Calculated properties

formula	case	method	remark	result
the asymmetric 88° grain boundary (9 2 -1)/(-4 3 -19) in C11b MoSi2	-	r²SCAN	-	excess volume per area 0.34 Å; shortest Si-Si distance 2.31 Å; shortest Si-Mo distance 2.27 Å; shortest Mo-Mo distance 2.90 Å
C54 TiSi2 96° (1 1 -3)/(-1 2 0) asymmetric GB	with a the shortest axis and c the longest	r²SCAN	a lower structure may exist	excess volume per area 0.30 Å; shortest Si-Si distance 2.32 Å; shortest Si-Ti distance 2.44 Å; shortest Ti-Ti distance 2.83 Å